Computed values

With r2SCAN meta-GGA, we obtain for Si$_{2}$Ge$_{3}$C in Imm2 (shear strain of +2.25% between the [010] and [100] directions) a mean NN distance of 2.140 angstrom, a minimum distance from Si to its nearest neighbors of 2.353 angstrom and a longest center-to-vertex distance in the Si coordination polyhedron of 2.398 angstrom. With r2SCAN meta-GGA, we obtain for Nb$_{2}$TaMo in C2/m (fixed Nb$_{2}$WMo cell) a mean NN distance of 2.784 angstrom and a mean distance between the tantalum site and the 8 closest atoms of 2.789 angstrom. Calculations on Pd$_{2}$Cu$_{3}$In$_{3}$ in P-62m (fixed Pd$_{2}$Au$_{3}$In$_{3}$ cell) with r2SCAN meta-GGA yield a mean NN distance of 2.711 angstrom and a mean distance between the copper site and the 12 closest atoms of 2.997 angstrom. Calculations on W$_{2}$TaMo$_{3}$ in P2/m (fixed Ti$_{2}$TaMo$_{3}$ cell) with r2SCAN meta-GGA yield a mean NN distance of 2.692 angstrom and a mean distance between the tungsten site and the 14 closest atoms of 2.935 angstrom. With DFT (PBEsol), we obtain for Au$_{2}$AgZn in R-3m (fixed Au$_{2}$AgAl cell) a mean NN distance of 2.707 angstrom and a mean distance between the zinc site and the 12 closest atoms of 2.825 angstrom. With r2SCAN meta-GGA, we obtain for TiPtCu in P4/nmm (fixed TiPtAu cell) a mean NN distance of 2.652 angstrom and a mean distance between the copper site and the 14 closest atoms of 2.936 angstrom. With r2SCAN meta-GGA, we obtain for MgSb$_{4}$O$_{8}$ in P-1 (fixed MgBi$_{4}$O$_{8}$ cell) a mean NN distance of 2.053 angstrom and a mean distance between the antimony site and the 6 closest atoms of 2.329 angstrom. Calculations on BaHfIrAl in F-43m with r2SCAN meta-GGA yield a mean NN distance of 2.979 angstrom, a lattice parameter a of 6.880 angstrom and a mean distance between the barium site and the 8 closest atoms of 2.979 angstrom. With r2SCAN meta-GGA, we obtain for LiSnP in P63mc (on the lattice of LiZnP) a mean NN distance of 2.399 angstrom and a mean distance between the tin site and the 10 closest atoms of 2.668 angstrom. With DFT (PBEsol), we obtain for Os$_{4}$Al$_{3}$Si in P4/mmm (fixed Fe$_{4}$Al$_{3}$Si cell) a mean NN distance of 2.422 angstrom and an average distance from the Os site to its first coordination shell of 2.537 angstrom. Calculations on In$_{2}$Al$_{3}$P$_{5}$ in I-4m2 (fixed In$_{2}$Al$_{3}$As$_{5}$ cell) with r2SCAN meta-GGA yield a mean NN distance of 2.501 angstrom and a mean distance between the phosphorus site and the 4 closest atoms of 2.532 angstrom. With r2SCAN meta-GGA, we obtain for LiAgAl2Se4 in I-42m (+1.8% shear strain between [110] and [001]) a mean NN distance of 2.452 angstrom, a minimum distance from Al to its nearest neighbors of 2.408 angstrom and a longest center-to-vertex distance in the Al coordination polyhedron of 2.415 angstrom.